Simulation summary

[r2SCAN meta-GGA] BaPdIn (P2₁3, no. 198): imaginary part of the dielectric constant due to interband transitions at 3 eV = 7.9, imaginary part of the dielectric constant due to interband transitions at 5 eV = 2.8
[r2SCAN meta-GGA] Ca₂PdPt₃Al₄ (P-4m2, no. 115): imaginary part of the dielectric constant due to interband transitions at 0.5 eV = 112, imaginary part of the dielectric constant due to interband transitions at 0.75 eV = 75, imaginary part of the dielectric constant due to interband transitions at 1 eV = 38, imaginary part of the dielectric constant due to interband transitions at 1.25 eV = 29, imaginary part of the dielectric constant due to interband transitions at 1.5 eV = 21, imaginary part of the dielectric constant due to interband transitions at 2 eV = 11
[r2SCAN+rVV10] Na₃Tl₂TaSe₆ (C2/m, no. 12): imaginary part of the dielectric constant due to interband transitions at 3 eV = 4.1, imaginary part of the dielectric constant due to interband transitions at 5 eV = 8.4
[r2SCAN meta-GGA] LaAgZn₂Al (Imm2, no. 44): imaginary part of the dielectric constant due to interband transitions at 3 eV = 7.2, imaginary part of the dielectric constant due to interband transitions at 5 eV = 7.4
[r2SCAN meta-GGA] Zn7GaAl4 (P-3m1): imaginary part of the dielectric constant due to interband transitions at 0.5 eV = 112, imaginary part of the dielectric constant due to interband transitions at 0.75 eV = 125, imaginary part of the dielectric constant due to interband transitions at 1 eV = 57, imaginary part of the dielectric constant due to interband transitions at 1.25 eV = 32, imaginary part of the dielectric constant due to interband transitions at 1.5 eV = 25, imaginary part of the dielectric constant due to interband transitions at 2 eV = 27
[r2SCAN meta-GGA] Sr₂Au₄InSn₃ (P-4m2, no. 115): imaginary part of the dielectric constant due to interband transitions at 3 eV = 10, imaginary part of the dielectric constant due to interband transitions at 5 eV = 5.3
[r2SCAN meta-GGA] Ag₆AuIn (P-6m2, no. 187): imaginary part of the dielectric constant due to interband transitions at 0.5 eV = 102, imaginary part of the dielectric constant due to interband transitions at 0.75 eV = 70, imaginary part of the dielectric constant due to interband transitions at 1 eV = 55, imaginary part of the dielectric constant due to interband transitions at 1.25 eV = 24, imaginary part of the dielectric constant due to interband transitions at 1.5 eV = 13, imaginary part of the dielectric constant due to interband transitions at 2 eV = 5.3
[r2SCAN meta-GGA] CaPt₃P (P4/nmm, no. 129): imaginary part of the dielectric constant due to interband transitions at 0.5 eV = 22, imaginary part of the dielectric constant due to interband transitions at 0.75 eV = 30, imaginary part of the dielectric constant due to interband transitions at 1 eV = 26, imaginary part of the dielectric constant due to interband transitions at 1.25 eV = 26, imaginary part of the dielectric constant due to interband transitions at 1.5 eV = 28, imaginary part of the dielectric constant due to interband transitions at 2 eV = 24